formula  space group  system  theory  remark  result
Cs4HgP2  R-3m, #166  -  SevenNet-l3i5 (machine-learned potential)  -  ΔHf -0.4 eV atom⁻¹
Hf2Se6Zr  -  neutral Se vacancy (next to 3 Hf) in a sheet, 27-atom supercell  HSE06  -  conduction band minimum below the vacuum level 4.6 eV
InPd3Sn  C2/m, #12  -  r2SCAN  -  atomic volume 17 Å³ per atom
BaAl2Si2  I4/mmm  neutral Si vacancy, 25-atom cell  HSE06  -  density of states N(E) averaged over approximately EF ± 0.4 eV 0.273 states/eV per atom
B6C  R-3m, #166  Ge at the B position (next to 1 C), 1 of 48 replaced  r2SCAN  -  unit-cell parameter a 5.605 Å; unit-cell parameter c 12.25 Å; mean shortest interatomic distance from the doping site 1.786 Å; relative change in volume per atom 2.307 %
As2CaRu2(100) surface  I4/mmm, #139  t_film = 4.2 Å  WC  doubtful: it includes the strain energy of another functional's geometry  surface energy 1.5 J/m^2
Cu2GaPtSc4(10-10) surface  R-3m, #166  t_film = 6.6 Å  vdW-DF3-opt2  -  density of states N(E) averaged over approximately EF ± 0.2 eV 0.768 states/eV per atom
BiCsSn(10-10) surface  P6_3mc, #186  t_film = 4.0 Å  PET-MAD-S 1.6 (machine-learned potential)  -  surface energy 0.3 J/m^2
AgLa2Pd4Sb3  C222, #21  As at the Sb position (5-fold site), 1 of 9 replaced  r2SCAN  -  density of states N(E) averaged over approximately EF ± 0.4 eV 0.393 states/eV per atom
FeIr2Rh  -  (100) film, about 8 Å thick ({110} on the underlying tetragonal axes), with Ru for the outermost Fe  LDA  -  work function Φ 5.4 eV
BeHg2Te3  Cmc21  (100) surface, 13.1 Å film  HISS  -  calculated direct gap Eg,dir 2.095 eV
WMo4Ge10  Fmmm  Bi substituting for Ge (next to 5 Ge, 2 Mo and 3 W), 1 in 30  rev-vdW-DF2  -  density of states N(E) averaged over approximately EF ± 0.4 eV 0.268 states/eV per atom
Co3NiPd4  P-6m2, #187  Ag at the Pd position (site 2 of 2), Ag doping level: 2.78%  r2SCAN  -  density of states N(E) averaged over approximately EF ± 0.4 eV 0.973 states/eV per atom; electron spin polarization in an energy window around EF -71.51 %; total magnetic moment per cell 74.97 μB; largest on-site spin moment 2.246 μB
CuScY  I4mm, #107  -  PBEsol  -  C13 47.73 GPa; C33 95.26 GPa; C44 35.94 GPa; ν (Hill average) 0.298; longitudinal sound velocity vl (polycrystalline) 4.547 km s⁻¹; transverse elastic wave velocity in the polycrystal 2.438 km s⁻¹
Bi2CdMgNaRb  Pmm2, #25  -  SCAN  -  enthalpy of mixing ΔH_mix from the P4mm end members RbNaMg2Bi2 and RbNaCd2Bi2 -11.79 meV atom⁻¹
BaS2Tl2  R-3m, #166  Zn at the Tl position, 1 of 14 replaced  HSE06  doubtful: it includes the strain energy of another functional's geometry  substitution energy E_sub 0.9 eV
Ga2In6Sr  P4/mmm, #123  neutral C interstitial defect, 36-atom supercell  SG4  -  density of states N(E) averaged over approximately EF ± 0.4 eV 0.419 states/eV per atom
NbPt9Sc2  P4/mmm, #123  Hf at the Sc position, 1 of 4 replaced  LDA+U  -  density of states N(E) averaged over approximately EF ± 0.4 eV 0.337 states/eV per atom
InBiTe2  R3m  (11-20) surface, 6.6 Å film  HISS  -  ionization potential (IP) 4.8 eV
AgIn  P6/mmm, #191  Li at the Ag position, 1 of 18 replaced  PET-MAD-S 1.6 (machine-learned potential)  -  substitution energy E_sub -0.5 eV
Cl3RbSr(001) surface  Pnma, #62  t_film = 7.6 Å  PBEsol  -  ionization potential (IP) 6.7 eV
AgCo6Cu4Ni  Cm, #8  -  EAM (force field)  -  G_VRH 48.91 GPa; isotropic Young's modulus in the Voigt–Reuss–Hill (VRH) scheme 130.4 GPa; highest phonon frequency at q = 0 for the cell used in the calculation 291.8 cm⁻¹; enthalpy of mixing ΔH_mix from the Amm2 end members Co3AgCu2 and Co3NiCu2 13.31 meV atom⁻¹; ν (Hill average) 0.334; longitudinal sound velocity vl (polycrystalline) 4.673 km s⁻¹
HfPt2S6  R-3, #148  -  optB88-vdW  doubtful: it includes the strain energy of another functional's geometry  ΔHf -0.9 eV atom⁻¹
TiMoCu  P4/nmm  -  HSE06  doubtful: it includes the strain energy of another functional's geometry  ΔHf -0.1 eV atom⁻¹
AuCoCuSn3(10-10) surface  P-3m1, #164  t_film = 7.0 Å  HSE06  -  work function Φ 4.3 eV
F3Na  R-3m, #166  -  HSE06  -  unit-cell parameter a 3.665 Å; unit-cell parameter c 15.94 Å; calculated density 2.149 g cm⁻³; mean NN distance 1.839 Å; min. internuclear distance 1.675 Å
Br2CdO2Sn2  -  N at the O position in a sheet, N doping level: 10%  HSE12s  -  calculated largest gap near EF 2.231 eV; calculated energy of the lowest unoccupied state relative to the highest occupied state 0.908 eV; total magnetic moment per cell 1 μB; largest on-site spin moment 0.349 μB
MgNiPt2  I4/mmm, #139  -  EAM (force field)  doubtful: it relaxed to a cell whose proportions differ from the given one's by over 8%  lowest q = 0 optical phonon frequency ν_opt (minus sign if imaginary) 112.5 cm⁻¹
CdS2Se2Zn3  P-4m2, #115  N at the S position, 1 of 8 replaced  LDA  doubtful: it includes the strain energy of another functional's geometry  substitution energy E_sub 2.9 eV
Ni2AuIn4  R-3m  -  LDA  -  density of states N(E) averaged over approximately EF ± 0.2 eV 0.473 states/eV per atom
CaCo2Sn2(100) surface  I4/mmm, #139  t_film = 8.3 Å  PBEsol  -  calculated band gap Eg 0.0 eV
AgPdSr2(110) surface  Fm-3m, #225  t_film = 13.2 Å  HISS  doubtful  density of states N(E) averaged over approximately EF ± 0.2 eV 0.414 states/eV per atom